{"formula": "quartz (silica)", "sg": "No. 154", "case": "C-vacancy pair (C(Si)–v(O)), net spin 0 μB at charge -2 and 1 μB at charge -3, in a metastable form at charge -2", "xc": "HISS", "remark": "it has rearranged away from the named sites; an unsure charge correction; this method missed its lab check", "(-2/-3) triple acceptor level above the valence band [eV]": 8.33, "(-2/-3) triple acceptor level below the conduction band [eV]": 0.64}
{"formula": "4H-silicon carbide", "case": "Mg-C pair (Mg(Si)–Cᵢ), on the quasi-cubic site of Si, net spin 0 μB at charge 0 and 1 μB at charge -1", "xc": "DD-r2SCAN", "(0/-1) acceptor level above the valence band [eV]": 1.98, "(0/-1) acceptor level below the conduction band [eV]": 1.52}
{"formula": "monoclinic hafnium oxide", "case": "Si-W pair (Si(Hf)–W(Hf)), net spin 1 μB at charge +3 and 0 μB at charge +2", "xc": "HSE06", "remark": "the same atoms are lower as another defect; the host itself traps this carrier about as well", "(+3/+2) triple donor level above the valence band [eV]": 0.23, "(+3/+2) triple donor level below the conduction band [eV]": 5.49}
{"formula": "zinc-blende ZnS", "sg": "No. 216", "case": "S-site P, net spin 1 μB at charge +2 and 0 μB at charge +1", "xc": "HSE06", "remark": "one charge is never the lowest (negative U)", "(+2/+1) double donor level above the valence band [eV]": 0.04, "(+2/+1) double donor level below the conduction band [eV]": 3.33}
{"formula": "IGZO (InGaZnO₄)", "sg": "No. 10", "case": "N-vacancy pair (N(O)–v(Zn)), with its cations ordered, on the O site with 3 In + 1 Zn neighbours at a mean 2.12 Å, and after taking an electron on the O site with 2 Ga + 2 Zn neighbours at a mean 1.99 Å, net spin 0 μB at charge +3 and 1 μB at charge +2", "xc": "HISS", "remark": "it has rearranged away from the named sites; the same atoms are lower as another defect; an unsure charge correction; this method missed its lab check", "(+3/+2) triple donor level above the valence band [eV]": 2.16, "(+3/+2) triple donor level below the conduction band [eV]": 1.88}
{"formula": "wurtzite gallium nitride", "sg": "No. 186", "case": "Be-Fe pair (Be(Ga)–Fe(Ga)), in its lowest form at each charge", "xc": "HSE06", "remark": "its two charges lie on unlike sites or axes; not checked against measurements", "(+1/0) donor level above the valence band [eV]": 0.01, "pressure coefficient of the (+1/0) transition level relative to the valence band maximum [meV/GPa]": 7, "pressure derivative of the (+1/0) level depth below the conduction-band minimum [meV/GPa]": 31}
{"formula": "MgZnSe₂", "sg": "No. 115", "case": "Si interstitial defect, an ordered alloy", "xc": "DD-RSH-CAM", "remark": "a lower state may be missing; a charge may not be stable; this method missed its lab check", "(+2/+1) double donor level above the valence band [eV]": 2.09, "(+2/+1) double donor level below the conduction band [eV]": 1.66, "(+1/0) donor level above the valence band [eV]": 2.09, "(+1/0) donor level below the conduction band [eV]": 1.66}
{"formula": "ceria (CeO2)", "sg": "Fm-3m", "case": "interstitial Ni", "xc": "DD-RSH-CAM", "remark": "a lower state may be missing; less sure for a partly filled d or f shell; r2SCAN misplaces the host's 4f levels; this method missed its lab check", "(+2/0) transition level above the valence band [eV]": 3.68, "(+2/0) transition level below the conduction band [eV]": 1.46}
{"formula": "wurtzite AlN", "sg": "P63mc", "case": "Cl on N's site, net spin 0 μB at charge +2 and 1 μB at charge +1", "xc": "DD-r2SCAN", "(+2/+1) double donor level above the valence band [eV]": 5.18, "(+2/+1) double donor level below the conduction band [eV]": 1.47}
{"formula": "hexagonal lanthanum oxide", "sg": "No. 164", "case": "O-site N, net spin 1 μB at charge +4 and 2 μB at charge +3, in a metastable form at charge +4", "xc": "HISS", "remark": "may be a broken-symmetry spin state; one charge is never the lowest (negative U); the host itself traps this carrier about as well; this method missed its lab check", "(+4/+3) transition level above the valence band [eV]": 0.72, "(+4/+3) transition level below the conduction band [eV]": 5.17}
{"formula": "bixbyite dysprosium oxide", "case": "Pt interstitial defect", "xc": "r2SCAN with HSE06 band edges", "remark": "a lower state may be missing; spin-orbit coupling matters here, and is left out; less sure for a partly filled d or f shell; an unsure finite-size correction; a charge may not be stable; the host's gap may be too narrow", "(+4/+3) transition level above the valence band [eV]": 1.42, "(+4/+3) transition level below the conduction band [eV]": 4.03, "(+3/+2) triple donor level above the valence band [eV]": 1.57, "(+3/+2) triple donor level below the conduction band [eV]": 3.88}
{"formula": "diamond cubic silicon", "case": "As-S pair (As(Si)–S(Si)), in its lowest form at each charge", "xc": "HSE06", "(+1/0) donor level above the valence band [eV]": 1.05, "pressure coefficient of the (+1/0) transition level relative to the valence band maximum [meV/GPa]": -9, "pressure derivative of the (+1/0) level depth below the conduction-band minimum [meV/GPa]": -9}
{"formula": "boron nitride (BN)", "sg": "No. 216", "case": "B-on-N antisite, net spin 1 μB at charge +1 and 2 μB at charge 0", "xc": "HSE06", "remark": "the spin is unsure", "(+1/0) donor level above the valence band [eV]": 1.34, "(+1/0) donor level below the conduction band [eV]": 4.45}